Calculated properties

Task: estimate the r²SCAN+U result for Mo₂O₅ in C2/c, #15.
Answer: D_calc 4.21 g/cm^3, energy relative to competing phases 43 meV/atom and D(E_F) 0.04 per eV per atom